Calculated properties

At the r2SCAN with HSE06 band edges level, the point defect H_i in orthorhombic Cu2O3 (Fdd2) (in equilibrium with the host's decomposition products) (remark: further charges may be stable) shows a formation energy with Fermi level in mid gap of -0.26 eV.